First-principles data

Hf3NbIn2 (Cmmm) by r²SCAN => elastic constant (C11) 176 GPa, elastic constant (C12) 69.3 GPa, elastic constant (C13) 110 GPa, elastic constant (C22) 195 GPa, elastic constant (C23) 89.7 GPa, elastic constant (C33) 157 GPa
MoGd₂LiO₆ (#12), 155Gd Mössbauer parameters by r²SCAN => isomer shift against a source in SmPd3 (Gd) 0.55 mm/s, quadrupole coupling (Gd) -6.20 mm/s, field gradient Vzz (Gd) -14.1 ×10²¹ V/m², field gradient's asymmetry (Gd) 0.44
LaAgSnSe3 (Pnma) by r2SCAN+rVV10 => calculated least direct gap 0.99 eV, calculated band gap with spin-orbit coupling 0.94 eV
ZnZr₆Sc (#38) by r²SCAN => interband ε2 (0.5 eV) 102, interband ε2 (0.75 eV) 71, interband ε2 (1 eV) 53, interband ε2 (1.25 eV) 38, interband ε2 (1.5 eV) 30, interband ε2 (2 eV) 25